Within rev-vdW-DF2//r2SCAN+rVV10, the etch reaction Mo(s) + HCOOH(g) → Mo(HCOO)(g) + 0.5 H2(g) of bulk-phase Mo (Im-3m) (remark: only r2SCAN+rVV10 has a lab check's verdict) is found to have an overall ΔE per removed atom of 5.61 eV.

Within transition-state theory on r2SCAN+rVV10, the reaction N-H* + Ru(cymene)(chd) → N-Ru(cymene)(chd·H)* (Ru(cymene)(chd) = (1,3-cyclohexadiene)(p-cymene)ruthenium) at a full inhibitor layer of acetic acid (bound by AcOH + NH2* → C2H3O2* + NH3; 4.3 per nm²), less one molecule per cell, on a-Si3N4 with an areal density of 4.3 per nm² for NH2 and 4.3 per nm² for NH (1.16 nm² slab cell, gas phase at 10 Pa) (remark: not checked against measurements; a spectator ligand has slipped on or left its metal; an unconfirmed saddle; its edge-sharing tetrahedra may be unusually reactive; one patch of a glass that a learned potential made; the slab has a lower form; with estimated vibrations) is found to have an Arrhenius activation energy referenced to the adsorbed state at 250 °C of 2.21 eV, a log10 of the frequency factor for reaction of the adsorbed molecule in s⁻¹ at 250 °C of 14.2, a log10 of the first-order rate constant for reaction of the adsorbed species, in s⁻¹, at 250 °C of -7.0, a common logarithm of the rate coefficient for the reverse process (per second) at 250 °C of 4.8 and a base-10 logarithm of the per-site forward rate in s⁻¹ at 250 °C, assuming no reverse reaction of -12.6.

Within RPBE ΔSCF on r2SCAN+rVV10 geometries, a C atom (in C8H10O2Ru; bonded to 3 H and C; one of 2 alike) of the adsorbed product of the step Ru(dmbd)(CO)3 → Ru(dmbd)(CO)2* + CO* (dmbd = 2,3-dimethylbutadiene) on clean Rh(111) surface (areal coverage of 1.01 per square nanometer) (remark: not checked against measurements; the product may have lower forms; a charge-transfer final state, so the main line may lie higher) is found to have a core-level C 1s binding-energy shift (relative to C bonded to 3 H and C in gaseous Ru(dmbd)(CO)3, after adding the adsorbate-free surface's work function) of -1.50 eV.

Within RPBE on r2SCAN geometries, diffusion of interstitial germanium in NiSi (nickel monosilicide) (Pnma) (lattice parameters b < a < c) (remark: not checked against measurements) is found to have a migration energy along [010] of 1.49 eV, a barrier to long-range 3D migration of 1.72 eV, a dissolution energy of Ge at the rate-limiting saddle point (reference: bulk germanium) of 4.72 eV, an energy of the true interstitial relative to the lowest-energy configuration, in which it occupies a host site of 1.30 eV and a direct interstitial hopping barrier (no intermediate substitutional configuration) of 0.43 eV.

Within harmonic transition-state theory on optB88-vdW//rev-vdW-DF2, CH3CH(CH2)NC(a) → CH3C(CH2)NC(a) + H(a) on the Ni(111) facet (remark: the same calculation in rev-vdW-DF2 missed its lab check on barriers) is found to have a log10 of the forward rate constant in s⁻¹ at 200 °C of 6.3, a log10 of the forward rate constant in s⁻¹ at 300 °C of 7.3, a log10 of the forward rate constant in s⁻¹ at 400 °C of 8.1 and a 300 °C reverse rate constant per site at unit coverages, log10(k/s⁻¹) of 5.1.

Within rev-vdW-DF2, the reaction MeCpH* → (MeCp)* + H* on Ir(111) (MeCpH: 1-methylcyclopentadiene) (remark: not checked against measurements) is found to have a ΔE of reaction with adsorbates at infinite separation of -0.37 eV.

the second intermediate in the aqueous cleavage of the Si-N bond of Si(NH2)3-N(SiH3)2 (a cluster model of silicon nitride) by water (helped by ethylenediamine) (3 further explicit waters, etchant at 1 mol/L, associative path; at this point: adduct) was studied in B3LYP-D4/C-PCM, where its Si–N(leaving group) distance equals 1.776 Å, its d(Si–O) of the new bond equals 1.712 Å and its new bond–leaving group bond angle equals 100 degrees.

Within HSE06 on r2SCAN geometries, a Ga atom (bonded to 5 O at 1.86 to 2.06 Å) (the highest in coupling of 3 such) in amorphous oxide with a metal composition of In:Ga:Zn = 2:2:1 (quenched, defect-free, sample ID 5) (remark: such values missed their lab check; a learned potential made the glass) is found to have a quadrupole interaction constant C_Q of the ⁷¹Ga nucleus of 3.2 MHz.